Calculated properties

DFT (PBE) predicts that the (100) surface of LaGeSn [I-4m2] (6.5 Å film) has a ⟨dNN⟩ of 2.862 Å, a film thickness measured between the outermost atomic centers of 4.956 Å and a minimum interatomic distance of 2.629 Å. DFT (PBE) gives the (010) face of Nb1 W1 [No. 67] (4.6 Å slab) a ⟨dNN⟩ of 2.675 Å, a film thickness measured between the outermost atomic centers of 2.282 Å and a minimum interatomic distance of 2.555 Å. DFT (PBE) predicts that the (100) face of Hf1 Ni2 Si2 [No. 139] (5.6 Å slab) has a ⟨dNN⟩ of 2.348 Å, a film thickness measured between the outermost atomic centers of 4.206 Å and a minimum interatomic distance of 2.203 Å. DFT (PBEsol) gives the (110) face of Ga1 O4 Ta1 [No. 141] (6.8 Å slab) a ⟨dNN⟩ of 1.878 Å, a film thickness measured between the outermost atomic centers of 6.553 Å and a minimum interatomic distance of 1.823 Å. PBE+D3(BJ) predicts that a sheet of HfSeTe [P3m1] (4 layers) has a ⟨dNN⟩ of 2.736 Å, a vertical distance between the top and bottom atoms of 22.54 Å and a mean interlayer spacing ⟨d⟩ of 6.383 Å. DFT (PBE) predicts that the (11-20) surface of Pb2SnS2Te [P3m1] (8.7 Å film) has a ⟨dNN⟩ of 2.756 Å, a film thickness measured between the outermost atomic centers of 6.942 Å and a minimum interatomic distance of 2.627 Å. DFT (PBEsol) gives the (110) face of Ni1 Pd1 Si2 [No. 11] (8.6 Å slab) a ⟨dNN⟩ of 2.264 Å, a film thickness measured between the outermost atomic centers of 7.581 Å and a minimum interatomic distance of 2.172 Å. DFT (r2SCAN) predicts that a sheet of SnPtSeS3 has a ⟨dNN⟩ of 2.443 Å, a vertical distance between the top and bottom atoms of 2.809 Å, a unit-cell parameter a of 3.649 Å, a unit-cell parameter b of 6.304 Å, a mean interatomic distance between selenium and its 3 nearest neighbouring atoms of 2.561 Å and a mean interatomic distance between sulfur and its 3 nearest neighbouring atoms of 2.499 Å. DFT (PBEsol) gives the (010) surface of AgPS3 [C2/m] (10.1 Å film) a ⟨dNN⟩ of 2.120 Å, a film thickness measured between the outermost atomic centers of 10.10 Å and a minimum interatomic distance of 1.967 Å. DFT (PBE) gives the (10-10) face of hcp Os (11.9 Å slab) a ⟨dNN⟩ of 2.666 Å, a film thickness measured between the outermost atomic centers of 10.09 Å and a minimum interatomic distance of 2.647 Å. DFT (PBE) predicts that the (010) surface of Lu2YN3 [Immm] (9.6 Å film) has a ⟨dNN⟩ of 2.318 Å, a film thickness measured between the outermost atomic centers of 7.193 Å and a minimum interatomic distance of 2.301 Å. DFT-LDA predicts that the (110) face of O2 Si1 [No. 82] (6.2 Å slab) has a ⟨dNN⟩ of 1.584 Å, a film thickness measured between the outermost atomic centers of 5.198 Å and a minimum interatomic distance of 1.522 Å. DFT (PBEsol) gives a sheet of Br6 Na2 Re1 a ⟨dNN⟩ of 2.608 Å, a vertical distance between the top and bottom atoms of 2.965 Å, a unit-cell parameter a of 7.075 Å and an avg. NN distance (Br) of 2.513 Å. DFT (PBE) predicts that the (010) face of Hf1 O4 Zr1 [No. 11] (3.6 Å slab) has a ⟨dNN⟩ of 1.996 Å, a film thickness measured between the outermost atomic centers of 1.917 Å and a minimum interatomic distance of 1.992 Å. DFT (PBEsol) predicts that a sheet of Bi3 S1 Sb1 Se1 Te4 has a ⟨dNN⟩ of 2.937 Å, a vertical distance between the top and bottom atoms of 7.457 Å, a unit-cell parameter a of 4.210 Å, a unit-cell parameter b of 7.310 Å, a mean interatomic distance between selenium and its 3 nearest neighbouring atoms of 3.068 Å and a mean interatomic distance between sulfur and its 3 nearest neighbouring atoms of 2.706 Å. PBE+D3(BJ) predicts that a sheet of S1 Se1 Sn1 [No. 12] (1 ML) has a ⟨dNN⟩ of 2.635 Å, a vertical distance between the top and bottom atoms of 3.266 Å, a unit-cell parameter a of 3.747 Å and a unit-cell parameter b of 6.473 Å. DFT (PBE) predicts that the (111) face of fcc Al (14.0 Å slab) has a ⟨dNN⟩ of 2.855 Å, a film thickness measured between the outermost atomic centers of 11.74 Å and a minimum interatomic distance of 2.855 Å. PBE+D3(BJ) gives a sheet of Cu2 S4 W1 [No. 111] (number of layers: 3) a ⟨dNN⟩ of 2.261 Å, a vertical distance between the top and bottom atoms of 12.78 Å and a mean interlayer spacing ⟨d⟩ of 5.084 Å. DFT (PBE) predicts that a (10-10) film of C1 Ta2 (about 8 Å thick, with tungsten in place of the outermost tantalum) has a ⟨dNN⟩ of 2.133 Å, a vertical distance between the top and bottom atoms of 6.451 Å and a distance from a substituent to the closest unsubstituted atom of the slab of 2.053 Å. PBE+D3(BJ) gives a sheet of Sb2 Te3 [No. 166] (number of layers: 2) a ⟨dNN⟩ of 3.027 Å, a vertical distance between the top and bottom atoms of 17.42 Å and a mean interlayer spacing ⟨d⟩ of 10.04 Å. DFT (r2SCAN) gives the (11-20) face of Cu2 I1 N2 Sc1 [No. 187] (8.1 Å slab) a ⟨dNN⟩ of 2.100 Å, a film thickness measured between the outermost atomic centers of 8.083 Å and a minimum interatomic distance of 1.915 Å. DFT (PBE) predicts that the (010) face of C1 N2 Nb1 Ta2 [No. 38] (13.8 Å slab) has a ⟨dNN⟩ of 2.073 Å, a film thickness measured between the outermost atomic centers of 12.90 Å and a minimum interatomic distance of 1.978 Å. DFT (PBE) gives the (010) face of Fe4 Ni1 [No. 69] (4.0 Å slab) a ⟨dNN⟩ of 2.413 Å, a film thickness measured between the outermost atomic centers of 1.956 Å and a minimum interatomic distance of 2.357 Å. DFT (PBEsol) predicts that the (010) face of B2 C4 Li1 [No. 38] (11.8 Å slab) has a ⟨dNN⟩ of 1.569 Å, a film thickness measured between the outermost atomic centers of 10.26 Å and a minimum interatomic distance of 1.399 Å.